Computed values

Q: What does r2SCAN with HSE06's shift give for amorphous (HfO2)0.883(Al2O3)0.117 (remark: a learned potential made the glass)?
A: The calculated Tauc gap is 5.567 eV and the refractive index at 633 nm is 2.021.

Task: estimate the r2SCAN with HSE06's shift result for amorphous (HfO2)0.67(SiO2)0.26(ZrO2)0.07 (remark: a learned potential made the glass).
Answer: calculated Tauc gap 5.775 eV and refractive index at 633 nm 1.935

Q: What does r2SCAN with HSE06's shift give for amorphous Ge43Te36S21 (remark: a learned potential made the glass; this method failed a lab check: Tauc gap, between like materials)?
A: The calculated Tauc gap is 0.695 eV.

Task: estimate the r2SCAN with HSE06's shift result for amorphous (Al2O3)0.376(P2O5)0.224(SiO2)0.4 (remark: a learned potential made the glass).
Answer: calculated Tauc gap 6.900 eV and refractive index at 633 nm 1.508

Q: What does r2SCAN with HSE06's shift give for amorphous (Y2O3)0.62(Ta2O5)0.32(Al2O3)0.06 (remark: a learned potential made the glass)?
A: The calculated Tauc gap is 5.149 eV and the refractive index at 633 nm is 2.032.

Task: estimate the r2SCAN with HSE06's shift result for amorphous (ZrO2)0.503(HfO2)0.404(Al2O3)0.093 (remark: a learned potential made the glass).
Answer: calculated Tauc gap 5.362 eV and refractive index at 633 nm 2.084

Q: What does r2SCAN with HSE06's shift give for amorphous (HfO2)0.403(La2O3)0.201(Al2O3)0.141(SiO2)0.255 (remark: a learned potential made the glass)?
A: The calculated Tauc gap is 5.879 eV and the refractive index at 633 nm is 1.899.

Task: estimate the r2SCAN with HSE06's shift result for amorphous Si12Se88 (remark: a learned potential made the glass; this method failed a lab check: Tauc gap, between like materials).
Answer: calculated Tauc gap 1.467 eV

Task: estimate the r2SCAN with HSE06's shift result for amorphous Hf45Si28Mg18Ti9 oxide (remark: a learned potential made the glass).
Answer: calculated Tauc gap 4.362 eV and refractive index at 633 nm 1.894

Q: What does r2SCAN with HSE06's shift give for amorphous (HfO2)0.58(ZrO2)0.34(TiO2)0.08 (remark: a learned potential made the glass)?
A: The calculated Tauc gap is 4.519 eV and the refractive index at 633 nm is 2.133.

Q: What does r2SCAN with HSE06's shift give for amorphous (HfO2)0.75(MgO)0.25 (remark: a learned potential made the glass)?
A: The calculated Tauc gap is 5.577 eV and the refractive index at 633 nm is 2.024.

Q: What does r2SCAN with HSE06's shift give for amorphous Si59Ge32B9 oxide (remark: a learned potential made the glass)?
A: The calculated Tauc gap is 5.979 eV and the refractive index at 633 nm is 1.520.